Computed values

NbPt3 (space group Pm-3m), -0.75% uniaxial strain along [001] | MACE-MPA-0 (machine-learned potential) | energy relative to the unstrained cell 0.525 meV/atom | uniaxial stress, positive in tension -1.395 GPa
BiAs2Te3 (space group P-3m1), +3.6% shear strain between [1-100] and [0001] | rev-vdW-DF2 | energy relative to the unstrained cell 4.733 meV/atom | shear stress 1.452 GPa
Co5Ir (space group P4/mmm), -1.5% biaxial strain in the (001) plane, other dimensions held | MACE-MPA-0 (machine-learned potential) | energy relative to the unstrained cell 8.469 meV/atom | mean in-plane stress, positive in tension -8.115 GPa
tin dibromide (space group Pnma), +3% uniaxial strain along [001], other dimensions held | r2SCAN+rVV10 | energy relative to the unstrained cell 1.415 meV/atom | uniaxial stress, positive in tension 0.500 GPa
scheelite-type BaWO4 (space group I41/a), -1.5% biaxial strain in the (001) plane | r2SCAN meta-GGA | energy relative to the unstrained cell 3.082 meV/atom | mean in-plane stress, positive in tension -1.782 GPa
TiSn3S8 (space group P3m1), -2% uniaxial strain along [1-100] | r2SCAN+D3(BJ) | energy relative to the unstrained cell 3.798 meV/atom | uniaxial stress, positive in tension -2.704 GPa
CsInI3 (space group R-3), -0.75% biaxial strain in the (0001) plane | CHGNet 0.3.0 (machine-learned potential) | energy relative to the unstrained cell 0.092 meV/atom | mean in-plane stress, positive in tension -0.044 GPa
platinum (space group R-3m), +2% biaxial strain in the (0001) plane | DFT (PBEsol) (remark: doubtful) | energy relative to the unstrained cell 12.80 meV/atom
Ag2HgSnSTe3 (space group Cm), +1.6% biaxial strain in the (010) plane, other dimensions held | PET-OMat-S (machine-learned potential) | energy relative to the unstrained cell 4.205 meV/atom | mean in-plane stress, positive in tension 1.246 GPa
Sc2Nb2Fe2SiGe3 (space group Cm), -1.5% biaxial strain in the (100) plane | PET-MAD-S 1.6 (machine-learned potential) | energy relative to the unstrained cell 5.355 meV/atom | mean in-plane stress, positive in tension -3.693 GPa
MgAg2SnSe4 (space group I-42m), +1.5% biaxial strain in the (110) plane | r2SCAN meta-GGA | energy relative to the unstrained cell 2.799 meV/atom | mean in-plane stress, positive in tension 1.120 GPa
FeIr8 (space group I4/mmm), +3% biaxial strain in the (001) plane | SevenNet-0 (machine-learned potential) | energy relative to the unstrained cell 15.08 meV/atom | mean in-plane stress, positive in tension 5.253 GPa
SrFe2Se4 (space group I4/m), +2.4% biaxial strain in the (001) plane, other dimensions held | SevenNet-0 (machine-learned potential) | energy relative to the unstrained cell 3.930 meV/atom | mean in-plane stress, positive in tension 1.024 GPa
KRb3Li4Te4 (space group I4mm), -0.5% biaxial strain in the (001) plane | PET-MAD-S 1.6+D3(BJ) (machine-learned potential) | energy relative to the unstrained cell 0.166 meV/atom | mean in-plane stress, positive in tension -0.178 GPa
MgZnS2 (space group P-4m2), +1.5% biaxial strain in the (001) plane, other dimensions held | vdW-DF3-opt2 | energy relative to the unstrained cell 3.957 meV/atom | mean in-plane stress, positive in tension 1.974 GPa
RhNi2Cu2Al5 (space group P4mm), +0.5% biaxial strain in the (001) plane | DFT (PBEsol) (remark: doubtful) | energy relative to the unstrained cell 0.308 meV/atom